Simulation summary

[rev-vdW-DF2] Mo2GaC MAX phase in P63/mmc: density of states N(E) averaged over approximately EF ± 0.4 eV = 0.598 states/eV per atom
[r2SCAN] NdRh2Ge2 in I4/mmm: density of states N(E) averaged over approximately EF ± 0.2 eV = 0.798 states/eV per atom, near-EF spin polarization = 47.43 %, maximum local spin moment = 2.846 μ_B; vs lab value: ordered moment 3.02 μB (for Nd)
[HSE06] (100)-oriented tetragonal Bi₂CoHf₄ surface in I4/mcm, tetragonal, thickness t = 10.9 Å: theoretical VBM–CBM gap = 0.00 eV
[vdW-DF3-opt1] (110)-oriented cubic AlCuPt surface in F4̄3m, cubic, thickness t = 10.2 Å: density of states N(E) averaged over approximately EF ± 0.2 eV = 0.354 states/eV per atom
[optB88-vdW] (112̄0)-oriented trigonal Cl₆InRbSn surface in P312, trigonal, thickness t = 14.1 Å (remark: doubtful: it includes the strain energy of another functional's geometry): surface energy γ = 0.18 J m-2
[MGGAC] (010)-oriented monoclinic Ca₂Sr₅ surface in C2/m, monoclinic, thickness t = 8.7 Å: density of states N(E) averaged over approximately EF ± 0.2 eV = 0.910 states/eV per atom
[LDA] monoclinic S₄SeSn₄Te₃ in Pm, monoclinic (remark: doubtful: it includes the strain energy of another functional's geometry): mixing enthalpy with respect to Pmc21 SnSSe and Pmc21 SnSTe = 7.652 meV atom⁻¹
[HSE06] orthorhombic Zn₃Zr₂ in Cmcm, orthorhombic: theoretical VBM–CBM gap = 0.00 eV